compound & system & theory & remark & energy of the uncleaved crystal above the bulk monoclinic phase (space group P21/c) [meV per cation] \\
\hline
nonpolar o-phase (Pbcn) ZrO$_2$ (101) film with 3 layers of metal ions and vacuum on both sides & indexed on a 5.0 × 5.6 × 5.2 Å cell, bare & PBEsol on r2SCAN+rVV10 geometries & not checked against measurements & 159.5 \\
free-standing HfO$_2$ slab (parent phase: tetragonal P42/nmc, orientation: (112), cation layers: 8) & indexed on a 3.6 × 3.6 × 5.2 Å cell, with 1 HCl taken up on each face per 36 Å² cell & LDA on r2SCAN+rVV10 geometries & not checked against measurements & 114.6 \\